Computed values

1. RbNaBa2P2 [P-4m2]: AM05 elastic-constant Debye temperature T_D 174.5 K
2. Hf2ReMn3 [R-3m]: MACE-MPA-0 (machine-learned potential) Voigt–Reuss–Hill shear modulus 55.12 GPa, Hill-averaged Young's modulus 151.2 GPa, elastic stiffness c11 277.8 GPa, elastic stiffness c12 154.8 GPa, elastic stiffness c13 150.1 GPa, elastic stiffness c33 303.0 GPa
3. InAl3PBi3 [Pmm2], on the lattice of InGa3PBi3: r2SCAN (remark: doubtful: the result may have an error that comes from the set-up or the analysis) average Al-site bond length (first coordination sphere) 2.555 angstrom
4. TiZnAl [P6_3/mmc]: LDA (remark: doubtful) average DOS within approximately ±0.2 eV of the Fermi level 0.505 states/eV per atom
5. HfTeHI [R3m], +2.25% shear strain between [1-100] and [0001]: rVV10 (remark: doubtful) electron effective mass 0.50 m_e
6. Hf3CN2 [C2/m]: LDA average DOS within approximately ±0.4 eV of the Fermi level 0.264 states/eV per atom
7. Au5Zn4Ge [P4/mmm], at 16 GPa: HISS average DOS within approximately ±0.2 eV of the Fermi level 0.178 states/eV per atom
8. C2H6Hg [P2_1/c]: DD-r2SCANH calculated band-gap energy 6.56 eV
9. Hf3Pt2NiAl3 [P-62m]: r2SCAN atomic volume 16.8 Å³/atom
10. Mg3PdGa2Al3 [P-62m]: LDA (remark: doubtful: it includes the strain energy of another functional's geometry) E_f -0.35 eV atom⁻¹
11. Mo3S4Te2 [P3m1], -3% biaxial strain in the (0001) plane: vdW-DF3-opt2 strain energy E_s 28.58 meV per atom, average in-plane stress (σ_xx + σ_yy)/2 (tensile > 0) -7.331 GPa
12. IrCoNi4Al6 [I4mm]: MS2 average DOS within approximately ±0.4 eV of the Fermi level 0.480 states/eV per atom